Calculations on a (114)-oriented FeCo$_5$Ga$_2$ surface in I4/mmm with DFT-r2SCAN yield a vacuum work function of 4.81 eV.

With DFT-r2SCAN, we obtain for the (011) surface of Ti4GeSi3 in P21/m a vacuum work function of 4.11 eV.

Calculations on a (101)-oriented Zr$_6$Sn$_2$O surface in P4/mnc with DFT-r2SCAN yield a vacuum work function of 4.00 eV.

Calculations on a (100)-oriented CoNiSb$_6$ surface in C2/m (spin polarization neglected) with r2SCAN+rVV10 yield a vacuum work function of 4.71 eV.